Formula & System & Functional & F–Si–F interatomic angle [degrees] \\
\hline
gaseous SiMe2F2⁺ & doublet, cation of: difluorodimethylsilane & ωB97X-D3(BJ) & 112 \\